Calculated properties

crystal	symmetry	case	theory	remark	result
CrTiO₄	Cmmm	-	WC	-	net magnetic moment 0.3 μB/atom
Mg3SSe2	P-3m1	(10-10) surface, 13.1 Å film	DFT (LDA)	doubtful: it includes the strain energy of another functional's geometry	surface energy 1.2 J/m2
ordered Ge₀.₂₅Si₀.₇₅O₂	C2	Al replacing Si (site 2 of 2), 1 of 6 replaced	DFT-PBEsol	-	calculated widest gap near the Fermi level 4.527 eV; calculated gap between filled and empty levels 0.000 eV
rock-salt CsF(110) surface	-	film thickness 6.3 Å	DFT-PBEsol	-	electron affinity 0.9 eV
Sn2GeTe5Se	-	sheet	MACE-MPA-0 (machine-learned potential)	-	formation energy -0.1 eV/atom
marcasite-type CuSe₂(110) surface	-	film thickness 7.9 Å	PBE+D3(BJ)	doubtful: it includes the strain energy of another functional's geometry	surface energy 0.8 J/m2
ordered InTe₀.₅Se₀.₅	P1	neutral Te-site vacancy (site 1 of 4), supercell of 32 atoms	PBE+D3(BJ)	-	calculated widest gap near the Fermi level 0.622 eV; calculated gap between filled and empty levels 0.622 eV
NiCoRu(010) surface	P2₁/m	film thickness 6.4 Å	DFT-PBEsol	-	work function 4.6 eV